Computed values

InMe3 adsorbed on Ru(0001), with a full layer of H in fcc hollows (coverage 0.99 per nm², intact) was studied in r2SCAN+rVV10, where its closest nonbonded contact between adsorbate In and surface Ru equals 3.74 Å and its largest Δr(In–C) upon adsorption equals 0.014 Å.
Within PBE0-D3(BJ)//ωB97X-D3(BJ), gaseous HfCp2Me⁻ (singlet, anion of: bis(cyclopentadienyl)(methyl)hafnium) (remark: more diffuse functions might bind the anion more) is found to have an E(triplet) − E(singlet) of 0.08 eV.
Within scalar-relativistic LDA, a neutral S atom interacting with a neutral Au atom in vacuum (lowest electronic state found, relative to the separated-atom limit) (remark: not checked against measurements) is found to have a two-body interaction energy at 0.7 Å separation of 584.6 eV, a two-body interaction energy at 0.8 Å separation of 352.6 eV, a two-body interaction energy at 0.9 Å separation of 213.6 eV, a two-body interaction energy at 1 Å separation of 130.2 eV, a two-body interaction energy at 1.1 Å separation of 79.79 eV and a two-body interaction energy at 1.2 Å separation of 48.82 eV.
Within PBEsol + Boltzmann transport with a constant mean free path, beta-Pd$_{3}$Nb (r2SCAN cell and atomic positions, with b > a > c) (remark: the same calculation in r2SCAN missed its lab check; a component's sign depends on the scattering that is assumed; so anisotropic that a polycrystal's value can lie far from the mean) is found to have an ordinary Hall coefficient R$_{0}$ at 295 K in a weak field parallel to a (negative for electron-like carriers) of 1.96 ×10⁻¹⁰ m³/C, an initial slope dρ_H/dB of the ordinary Hall resistivity for B ∥ b at 295 K (negative if electron-like) of -2.30 ×10⁻¹⁰ m³/C, a low-field ordinary Hall coefficient R$_{H}$ at 295 K for B ∥ c of 3.69 ×10⁻¹⁰ m³/C and an ordinary ⟨R$_{H}$⟩ (295 K, B → 0, orientation average) of 1.11 ×10⁻¹⁰ m³/C.